First-principles data

When randomly placed Al vacancies in Al3Ni (space group Pnma) (6.2 per 100 lattice sites, or 8% of the Al sites) is calculated with DFT (PBEsol) (remark: the lattice partly rebuilt itself on relaxing; a cell changed shape, which a film might not allow; not fully relaxed), the minimum Ni–Ni nearest-neighbor distance is 3.81 Å, the minimum Ni–Al nearest-neighbor distance is 2.29 Å and the minimum Al–Al nearest-neighbor distance is 2.54 Å.